First-principles data

Calculations on the reaction of the F⁻ anion with B(OH)2–NHSiH3 (model compound for SiBN) that cleaves the B–N linkage in water (with 3 extra explicit water molecules and 1 M etchant, via an associative route) with ωB97M-V/C-PCM//B3LYP-D4 (remark: this method missed its lab check; the change with temperature is unreliable) yield a log10 of the per-bond transition state theory rate in s⁻¹ at 80 °C in 1 M etchant of 0.1. Calculations on the gas-phase dissociative ionization e⁻ + GaH3(PMe3) → GaH3⁺ (as loosely held pieces) + PMe3 + 2 e⁻ with PBE0-D3(BJ)//ωB97X-D3(BJ) (remark: not checked against measurements) yield a thermochemical threshold E_th(0 K) of 11.20 eV. Calculations on substitutional phosphorus on the oxygen site in α-Al2O3 (#167) (neutral charge state, 1 unpaired electron, defect concentration 1 × 10²⁰ cm⁻³, T = 300 K, RTA) with r²SCAN + T-matrix and Boltzmann transport (remark: this method missed its lab check; leaves out scattering by the defect's spin or reorientation) yield a phonon frequency at 50% thermal conductivity accumulation of 3.9 THz and a MFP below which phonons contribute 50% of the lattice thermal conductivity of 53 nm. With rev-vdW-DF2, we obtain for CH2CC adsorbed on Al-terminated RuAl(100) precovered with 1.9 tmm per nm² (1.07 nm² cell, tmm: trimethylenemethane) a shortest interfacial C–Al bond, adsorbate C to surface Al of 2.01 Å, a longest C-C bond length in the adsorbate of 1.42 Å and an internal C-H bond length of the adsorbate of 1.10 Å. Calculations on an In atom (bonded to 6 O; 3.50 Å from the defect) at an O vacancy (charge 0; the missing O was bonded to 3 In and 1 Ga; nearest metals In at 1.7 Å, Ga at 1.8 Å, In at 2.4 Å, In at 2.6 Å and Zn at 3.3 Å) in amorphous InGaZnO4 of low density (5.53 g/cm³) with HSE06 on r²SCAN geometries (remark: such values missed their lab check, which had only other elements; a learned potential made the glass; the sign means little, as η is near 1) yield a QCC C_Q for In-115 of -216 MHz. Calculations on an extra In atom in borosilicate glass with four B to 15 Si (charge +1, mean over cells) with r²SCAN+rVV10 on r²SCAN geometries (remark: not checked against measurements; the glass is a bond-switching model) yield an activation barrier for moving 10 Å from the ground-state site of 0.77 eV. With PBE0-D3(BJ)//ωB97X-D3(BJ), we obtain for the H-loss channel forming Ge(NH2)⁻ in DEA to gaseous GeH(NH2) (remark: not checked against measurements) a thermochemical threshold E_th(0 K) of 2.54 eV. With r²SCAN-D4//ωB97X-D3(BJ), we obtain for the gas-phase dissociation HfF4(thf) → HfF4 + THF (thf: tetrahydrofuran) (remark: not checked against measurements) a BDE at 0 K of 1.02 eV.